DFT results

When Ba6NiGe14Si9O54 (space group P3) is calculated with r2SCAN, the net spin moment is 0.00 μB/atom.
When SrEr$_{2}$Te$_{4}$ (space group R$\bar{3}$m) is calculated with r²SCAN+rVV10 (remark: 4f moments left out), the net spin moment is 0.00 μB/atom.